crystal & method & remark & result \\
\hline
C adatom defect in free-standing monolayer MoS2 (2H phase) & rev-vdW-DF2 & - & equilibrium charge state at midgap 0.00 e \\
free-standing 2H-WSe2 monolayer with Fe at the W site & HSE06 & a charge is only barely stable & equilibrium charge state at midgap 0.00 e; maximum stable defect charge q_max 1 e; most negative thermodynamically stable charge -1 e \\